Calculated properties

crystal & space group & case & method & result \\
\hline
Sn$_2$ZrF$_8$ & C2/m, no. 12 & atomically thin sheet, 1-layer slab & rVV10 & average distance from each atom to its closest neighbor 2.074 Å; separation of the outermost nuclei along the surface normal 3.131 Å; unit cell dimension a 7.563 Å; b 9.619 Å \\
Cs4ZnAs2 & R-3m & (11-20) surface, 12.3 Å film & HSE & average distance from each atom to its closest neighbor 3.035 Å; film thickness measured between the outermost atomic centers 9.836 Å; shortest interatomic distance d$_{min}$ 2.311 Å \\